First-principles data

Crystal	Symmetry	Case	Theory	Remark	Static dielectric constant ε0
ZrSrSi₂O₇	C2, monoclinic	+2% biaxial strain in the (001) plane	r²SCAN	-	13
TaRbSCl₄	C2, monoclinic	-	GGA-PBEsol	-	8
Mg₂SeTe	P4/mmm, tetragonal	-	GGA-PBEsol	doubtful	49
Cu₂Cs₂SSe	Amm2, orthorhombic	-	r²SCAN	-	7